Q: What does transition-state theory on rev-vdW-DF2//r²SCAN+rVV10 give for the reaction SiCl4(g) → SiCl3* + Cl* (dissociative adsorption; the two halves go to neighbouring atoms of two dimers in one row) at whichever two nearby dimer atoms give the lowest path (bare Ge and bare Ge) on clean Ge(001)-2×1 (2.56 nm² cell) (remark: r2SCAN+rVV10 missed its lab check on barriers; a lower path may exist)?
A: The log10 of the rate of crossing the barrier in s⁻¹ (from the gas at 1 Torr, per free site, 300 °C) is 0.9, the log10 of the rate of crossing the barrier in s⁻¹ (from the gas at 1 Torr, per free site, 400 °C) is 1.0, the log10 of the rate of crossing the barrier in s⁻¹ (from the gas at 1 Torr, per free site, 500 °C) is 1.1, the log10 of the rate constant of crossing the barrier in s⁻¹ (from the adsorbed state, 300 °C) is 8.7, the log10 of the rate constant of crossing the barrier in s⁻¹ (from the adsorbed state, 400 °C) is 9.2 and the log10 of the rate constant of crossing the barrier in s⁻¹ (from the adsorbed state, 500 °C) is 9.6.

Task: estimate the DFT (r2SCAN) result for a vacancy of Be next to a vacancy of Be in wurtzite BeO in P63mc (in its lowest form at each charge) (remark: the spin is unsure; not checked against measurements).
Answer: transition level above valence band (-1/-2) 1.74 eV, pressure coefficient of the transition level's height above the valence band (-1/-2) 13 meV/GPa and pressure coefficient of the transition level's depth below the conduction band (-1/-2) 36 meV/GPa

Task: estimate the DFT (r2SCAN) result for a pair made of substitutional Sc on the Si site and the C vacancy in 4H-carborundum in P6₃mc (hk configuration, C(h) and Si(k) sites, total magnetic moment 1 μ_B for q = 0 and 0 μ_B for q = -1) (remark: the spin is unsure).
Answer: mass-weighted displacement ΔQ between the charge states (0/-1) 1.14 amu^½ Å and largest displacement of an atom between the charge states (0/-1) 0.10 Å

Task: estimate the DD-r²SCAN + one-dimensional multiphonon theory with HSE06 coupling result for C on Si's site next to C on Si's site in β-Si3N4 in P63/m (net spin 0 μB at charge -2 and 1 μB at charge -3, in a metastable form at charge -2) (remark: it has rearranged away from the named sites; one charge is never the lowest (negative U); the carrier changes its orbital on the way; one vibration describes it poorly; from an extrapolated curve; the repulsion is overstated; such values missed their lab check badly, and real capture can be far faster).
Answer: direct multiphonon capture cross-section at 300 K (electron capture at charge -2) 3e-20 cm²

Task: estimate the DFT (r2SCAN) result for substitutional Pd on the Li site in ferroelectric lithium metatantalate.
Answer: Bader charge of the Pd atom (defect charge +3) 1.50 e, Bader charge of the Pd atom (defect charge +2) 1.27 e, Bader charge of the Pd atom (defect charge +1) 1.05 e, Bader charge of the Pd atom (defect charge 0) 0.65 e and Bader charge of the Pd atom (defect charge -1) 0.24 e

Q: What does PBEsol + non-self-consistent spin-orbit coupling on rescaled r²SCAN geometries give for a free-standing (101) nanofilm (thickness 1.32 nm) of diplatinum silicide in I4/mmm (atomic layers: 12, termination: Pt on Si (both faces), unrelaxed first interlayer spacing: 0.82 Å, temperature: 300 K, current direction: [11̄1̄]) (remark: not checked against measurements)?
A: The ballistic conductance per width is 6.87 G₀/nm, the ballistic conductance per cross-sectional area is 0.406 ×10¹⁵ S/m², the ratio to the bulk's ballistic conductance per area is 0.536 and the ratio to the bulk's conductivity (at the same constant relaxation time) is 0.397.

Q: What does DFT (r2SCAN) give for a pair made of substitutional B on the Ga site and a Be interstitial in wurtzite gallium mononitride (charge +2, Cs symmetry, local vibrational mode: the 7th highest of 13, mostly of atoms other than the defect's B and Be, in a phonon gap)?
A: The share of the mode's kinetic energy (on an N 1.55 Å from the defect's B) is 0.03.

Q: What does HSE06 on r²SCAN geometries give for an H atom (of a hydroxyl; nearest O at 0.973 and 2.10 Å; its O has Ga at 1.90 Å (which has 4 O), Ga at 1.91 Å (4 O)) at an O vacancy holding two H (charge +2; as one H on metal and a hydroxyl; the missing O was bonded to 2 Ga and 1 Zn; nearest metals Ga at 1.8 Å, Ga at 2.1 Å, Zn at 2.5 Å, Ga at 2.9 Å and Ga at 3.1 Å) in amorphous Ga-Zn oxide (Ga:Zn = 5:1) (remark: such values missed their lab check, which had only other elements; a learned potential made the glass)?
A: The quadrupole coupling C_Q of ²H is 0.274 MHz and the field-gradient asymmetry η is 0.09.

Q: What does DFT (PBEsol) give for the band of the torsion of CH3 bonded to N (mixed with the symmetric Ru-N stretch of N bonded to two C and two Ru; motion of the slab's own bonds; one mode per cell) at the reacting site after the step SiMe3(NMe2) → SiMe3* + NMe2* on Ru(0001), with a quarter layer of O in hcp hollows (2×2) (1.0 nm² cell) (remark: not checked against measurements; the product may have lower forms)?
A: The infrared intensity (per cell, field normal to the surface) is 0.6 km/mol.

Q: What does ωB97M-V/C-PCM//B3LYP-D4 give for Si–O bond cleavage in Si(OH)₃-OSn(OH)₃ (tin silicate cluster model) by H₃PO₄ in aqueous solution (associative attack at 1 molar etchant, with 3 more water molecules included explicitly) (remark: this method missed its lab check; includes the metal's uptake of water; the metal may hold too few waters; forms with a further bridge, which can be much lower, were left out)?
A: The Gibbs energy of the reactant complex relative to the separated reactants (25 °C) is -51.6 kJ/mol, the Gibbs energy of the first intermediate relative to the separated reactants (adduct, 25 °C) is -27.9 kJ/mol and the Gibbs energy of the third intermediate relative to the separated reactants (adduct, 25 °C) is -3.6 kJ/mol.

Q: What does r²SCAN on HSE06 geometries give for substitutional Re on the Ti site in rutile titanium(IV) oxide in P4₂/mnm (charge 0, spin 3/2, about D2h symmetry, nucleus: Ti with 6 O at 1.92 to 2.00 Å, 2.99 Å from the atom with the most spin, mean of 2 alike) (remark: hardly checked against measurements for such a metal; the orbital term is left out, and may be large; in a test radical the isotropic part was over 25% off the all-electron value)?
A: The axial ⁴⁷Ti hyperfine coupling b (A∥ = a + 2b) is 0.05 MHz.

Q: What does optB86b-vdW on r²SCAN geometries give for Sn migration by the vacancy mechanism in Ti2CN in I41/amd (an ordered alloy, on Ti's site, paired with a vacancy of Ti) (remark: the same calculation in r2SCAN missed its lab check; diffusion in real samples may be far faster)?
A: The activation energy of diffusion with equilibrium vacancies (against bulk Ti) is 9.84 eV.

Task: estimate the DFT (r2SCAN) result for B on Ga's site next to interstitial H in zinc-blende GaAs in F-43m (charge -1, C3v symmetry, local vibrational mode: the 2nd highest of 4, a bend or wag of H across its bond to B, 2-fold degenerate).
Answer: isotope shift of the harmonic wavenumber (D in place of the defect's H) -280.9 cm-1 and harmonic H/D wavenumber ratio (D in place of the defect's H) 1.394

Q: What does DD-RSH-CAM give for Ru on Si's site in ZrSiO4 in I41/amd?
A: The distance from the Ru atom to its nearest neighbour, O (charge 0) is 1.82 Å, the displacement of the Ru atom from the lattice site (charge 0) is 0.00 Å, the distance from the Ru atom to its nearest neighbour, O (charge -1) is 1.88 Å, the displacement of the Ru atom from the lattice site (charge -1) is 0.00 Å, the distance from the Ru atom to its nearest neighbour, O (charge -2) is 1.96 Å and the displacement of the Ru atom from the lattice site (charge -2) is 0.01 Å.

Q: What does HISS give for N-doped amorphous Ga-Zn-O (one N_O, Ga:Zn = 1:1) (for E_F at the conduction band minimum and ½N₂ and ½O₂ reservoirs, at the oxygen site formerly bound to gallium at 1.85 and 1.89 Å and zinc at 1.97 Å) (remark: a learned potential made the glass; not checked against measurements, and a related check on crystals missed; one site in one model)?
A: The formation energy (charge +1) is 6.93 eV.

Q: What does DFT (r2SCAN) give for R3m-structured InGaZnO₄ with 7.7×10²⁰ Tl atoms per cubic centimeter in place of 6.25% of its Zn atoms (non-SOC calculation, crystal with distinct Ga and Zn layers, ordered array of charge-neutral dopants, undoped lattice constants from r2SCAN) (remark: the same calculation in HSE06 missed its lab check)?
A: The rise of the absorption edge (undoped host with as many electrons in rigid bands) is 1.005 eV, the optical effective mass (undoped host with as many electrons in rigid bands) is 0.391 m_e and the unscreened plasma energy (undoped host with as many electrons in rigid bands) is 1.64 eV.